DFT results

MN12-SX gives CaCdOS (space group P63mc) (+0.5% uniaxial strain along [0001]) a calculated electronic band gap of 2.68 eV.